{"formula": "monoclinic ordered K1.5Na0.5US3", "sg": "C2/m", "xc": "r²SCAN+rVV10", "net magnetic moment [μB per atom]": 0.33}
{"formula": "cubic Ba2Sr6Pd", "sg": "Fm-3m", "xc": "r²SCAN", "net magnetic moment [μB per atom]": 0.08}
{"formula": "Cs3GaF7", "sg": "P4/mbm", "xc": "r²SCAN", "net magnetic moment [μB per atom]": 0.09}
{"formula": "monoclinic Li2TcO3", "sg": "C2/c", "xc": "r²SCAN", "net magnetic moment [μB per atom]": 0.00}
{"formula": "mottramite (PbCuVO4(OH))", "xc": "r²SCAN", "net magnetic moment [μB per atom]": 0.00}
{"formula": "orthorhombic PuClF2", "sg": "Cmcm", "xc": "r²SCAN+U", "net magnetic moment [μB per atom]": 1.25}
{"formula": "orthorhombic Ce2GdPt3Pb3", "sg": "Amm2", "xc": "r²SCAN", "net magnetic moment [μB per atom]": 1.04}
{"formula": "monoclinic K2MnCl4F2", "sg": "C2/m", "xc": "r²SCAN+U", "net magnetic moment [μB per atom]": 0.00}